DFT results

When hexagonal AlMn3Nb2 in P63/mmc is calculated with r2SCAN+rVV10, the energy of formation is -0.20 eV/atom.